First-principles data

1. stibnite (antimony sulfide), substitutional C on the S site, on the 4c site with 3 Sb neighbours at a mean 2.72 Å: hybrid DFT (HSE06) nearest-neighbour C–S distance, charge state +6 1.63 Å, off-centre displacement of the C atom at charge +6 2.68 Å, nearest-neighbour C–S distance, charge state +2 1.78 Å, off-centre displacement of the C atom at charge +2 2.90 Å, nearest-neighbour C–S distance, charge state 0 1.81 Å, off-centre displacement of the C atom at charge 0 1.24 Å
2. Zn4SeS3 in P-43m, C on Zn's site, an ordered alloy: hybrid DFT (HSE06) nearest-neighbour C–S distance, charge state -2 1.64 Å, off-centre displacement of the C atom at charge -2 2.73 Å